r2SCAN run on NaCdAs in P6̄2m, #189 finished: bulk modulus = 46 GPa
r2SCAN run on Fe3PtN in Pm-3m finished: bulk modulus = 217 GPa
r2SCAN run on Mn₂BiSb in P4mm, #99 finished: bulk modulus = 18 GPa
r2SCAN run on CrNb₁₄N₁₅ in P6̄2m, #189 finished: bulk modulus = 296 GPa